Calculated properties

PET-OMat-S (machine-learned potential) gives cubic barium titanate in Pm-3m (ε = -3.6% along [110], all other strain components zero) a strain energy Es of 17.62 meV atom⁻¹ and a σ_uniaxial (tensile > 0) of -12.48 GPa.
PET-OMat-S (machine-learned potential) predicts that Ti3NbSi4 in Pmmm ((001)-plane biaxial strain: -2.4%) has a strain energy Es of 11.33 meV atom⁻¹ and a mean in-plane stress σ∥ (positive = tensile) of -5.013 GPa.
DFT-PBE gives cubic perovskite CsCaCl3 in Pm-3m (+1.5% biaxial strain in the (110) plane) a strain energy Es of 1.960 meV atom⁻¹ and a mean in-plane stress σ∥ (positive = tensile) of 0.626 GPa.
MACE-MPA-0 (machine-learned potential) gives Ti2NbCo4Al5 in Pm (-2.25% biaxial strain in the (100) plane) a strain energy Es of 10.21 meV atom⁻¹ and a mean in-plane stress σ∥ (positive = tensile) of -5.388 GPa.
PBE+D3(BJ) predicts that SnPtS3Se in P3m1 (-0.8% biaxial strain in the (0001) plane) has a strain energy Es of 1.527 meV atom⁻¹ and a mean in-plane stress σ∥ (positive = tensile) of -1.453 GPa.
DFT-PBEsol predicts that SnTiBa2O6 in P4/mmm ((001) biaxial strain, ε∥ = +2.4%, ε⊥ = 0) has a strain energy Es of 16.68 meV atom⁻¹ and a mean in-plane stress σ∥ (positive = tensile) of 8.168 GPa.
DFT-PBE predicts that CsNiCl3-type cesium cadmium bromide (+1% strain applied along the [11-20] axis) has a strain energy Es of 0.167 meV atom⁻¹ and a σ_uniaxial (tensile > 0) of 0.145 GPa.
PET-MAD-S 1.6 (machine-learned potential) predicts that NiPt3Si4 in Pm ((001)-plane biaxial strain: +1%) has a strain energy Es of 2.191 meV atom⁻¹ and a mean in-plane stress σ∥ (positive = tensile) of 2.399 GPa.
DFT-PBEsol gives 2H-AgCoO2 in P63/mmc (+2.25% biaxial strain in the (0001) plane) a strain energy Es of 10.92 meV atom⁻¹ and a mean in-plane stress σ∥ (positive = tensile) of 7.000 GPa.
PET-OMAD-S (machine-learned potential) gives Sn2GeSi in R3m (-2% uniaxial strain along [0001]) a strain energy Es of 2.416 meV atom⁻¹ and a σ_uniaxial (tensile > 0) of -1.437 GPa.
DFT-PBEsol gives Rb2Ca2AsSb in P4mm (+1.5% biaxial strain in the (001) plane) a strain energy Es of 1.655 meV atom⁻¹ and a mean in-plane stress σ∥ (positive = tensile) of 0.496 GPa.
PET-OMAD-S (machine-learned potential) gives MoWN2 in P3m1 (+2.4% strain applied along the [11-20] axis) a strain energy Es of 7.125 meV atom⁻¹ and a σ_uniaxial (tensile > 0) of 9.696 GPa.
rSCAN gives CuAu-ordered Ga2AsP ((001)-plane biaxial strain: +2%) a strain energy Es of 7.029 meV atom⁻¹ and a mean in-plane stress σ∥ (positive = tensile) of 2.575 GPa.
PET-OMat-S+D3(BJ) (machine-learned potential) predicts that Li2ZrN2 in P-3m1 (+1.5% uniaxial strain along [11-20]) has a strain energy Es of 2.364 meV atom⁻¹ and a σ_uniaxial (tensile > 0) of 5.079 GPa.
EAM (force field) gives WMo6 in R-3 (-3% biaxial strain in the (0001) plane) a strain energy Es of 40.85 meV atom⁻¹ and a mean in-plane stress σ∥ (positive = tensile) of -14.01 GPa.
PET-OMAD-S+D3(BJ) (machine-learned potential) predicts that a nanosheet of Sn2NBr (εyy = +1.6%, other strain components zero, y in-plane and ⊥ shortest lattice vector) has a strain energy Es of 1.018 meV atom⁻¹ and a uniaxial stress (tension positive) of 0.952 N/m.
DFT-PBE predicts that SnPbSTe in R3m ((0001)-plane biaxial strain: +2.4%) has a strain energy Es of 7.331 meV atom⁻¹ and a mean in-plane stress σ∥ (positive = tensile) of 1.568 GPa.
MACE-MPA-0 (machine-learned potential) predicts that InGaO3 in Cm (+3% biaxial strain in the (100) plane, other dimensions held) has a strain energy Es of 20.86 meV atom⁻¹ and a mean in-plane stress σ∥ (positive = tensile) of 8.282 GPa.
PBE+D3(BJ) predicts that AlMgSe2I in P2/m (applied [001]–[010] shear of +3.6%) has a strain energy Es of 1.272 meV atom⁻¹ and a τ of 0.428 GPa.
PET-OMAD-S (machine-learned potential) predicts that silver aluminum telluride in I-42d (+1.5% strain applied along the [100] axis) has a strain energy Es of 0.632 meV atom⁻¹ and a σ_uniaxial (tensile > 0) of 0.444 GPa.
PET-OMAD-S (machine-learned potential) gives La2ZnTi3O10 in I-4m2 (+0.8% biaxial strain in the (110) plane) a strain energy Es of 1.009 meV atom⁻¹ and a mean in-plane stress σ∥ (positive = tensile) of 1.627 GPa.
DFT-PBE gives NbHf3O8 in I-42m (-0.5% strain applied along the [001] axis) a strain energy Es of 0.305 meV atom⁻¹ and a σ_uniaxial (tensile > 0) of -1.293 GPa.
GFN1-xTB (tight binding) predicts that Sn4GeSi3 in Pmm2 ((010)-plane biaxial strain: +1.2%) has a strain energy Es of 2.445 meV atom⁻¹ and a mean in-plane stress σ∥ (positive = tensile) of 1.119 GPa.
rigid-ion Morse (force field) gives 2H delafossite copper aluminum oxide ((0001) biaxial strain, ε∥ = +2.4%, ε⊥ = 0) a strain energy Es of 13.16 meV atom⁻¹ and a mean in-plane stress σ∥ (positive = tensile) of 8.462 GPa.
DFT (LDA) gives CaFCl in P4/nmm ((001)-plane biaxial strain: -0.75%) a strain energy Es of 0.594 meV atom⁻¹ and a mean in-plane stress σ∥ (positive = tensile) of -0.783 GPa.
PET-OMAD-S (machine-learned potential) predicts that Mg2GeSiN4 in P2_1 ((010)-plane biaxial strain: +1%) has a strain energy Es of 2.521 meV atom⁻¹ and a mean in-plane stress σ∥ (positive = tensile) of 3.463 GPa.
PET-MAD-S 1.6 (machine-learned potential) predicts that Sc2GaY2N5 in I4/mmm (+1% uniaxial strain along [100]) has a strain energy Es of 1.118 meV atom⁻¹ and a σ_uniaxial (tensile > 0) of 2.838 GPa.
DFT-PBEsol gives Al2ScGa3N6 in P31m ((0001) biaxial strain, ε∥ = +1%, ε⊥ = 0) a strain energy Es of 2.932 meV atom⁻¹ and a mean in-plane stress σ∥ (positive = tensile) of 4.483 GPa.
PBE+D3(BJ) gives antimony telluride in R-3m ((0001) biaxial strain, ε∥ = +1%, ε⊥ = 0) a strain energy Es of 1.901 meV atom⁻¹ and a mean in-plane stress σ∥ (positive = tensile) of 0.975 GPa.
DFT-PBEsol gives In2GaAlO6 in R3 (+1.5% biaxial strain in the (11-20) plane) a strain energy Es of 4.097 meV atom⁻¹ and a mean in-plane stress σ∥ (positive = tensile) of 4.252 GPa.
DFT-PBEsol gives yttrium niobate in P2/c ((010)-plane biaxial strain: +2%) a strain energy Es of 9.093 meV atom⁻¹ and a mean in-plane stress σ∥ (positive = tensile) of 6.074 GPa.
GFN1-xTB (tight binding) gives Al2PAs in P3m1 ((11-20)-plane biaxial strain: -3%) a strain energy Es of 14.73 meV atom⁻¹ and a mean in-plane stress σ∥ (positive = tensile) of -3.447 GPa.